crystal & space group & system & method & remark & result \\
\hline
Si & Fd-3m & ordered alloy with Ge on 1 of 8 Si sites, neutral Si7Ge cell of symmetry P-43m, in tension along [111], other stresses relaxed & DFT (r2SCAN) & on a k-mesh that may miss the band edges & calculated E_g at a tensile strain of 22.5% (highest filled to lowest empty state, 0 if the impurity supplies carriers) 0.00 eV \\
N dangling bond (backed by two Ga and one Al) with added H near the interface of SiO2 on the polar faces of Al0.25Ga0.75N & - & distance from interface 2 1.1 Å, within Al0.25Ga0.75N, (000-1) N-face in contact with SiO2 & hybrid DFT (HSE06) & one site in one model; a lower structure may be missing; not checked against measurements & passivation energy ΔE_pass w.r.t. molecular H2 at E_F − E_VBM = E_g/2 in Al0.25Ga0.75N (< 0 if exothermic) -2.59 eV \\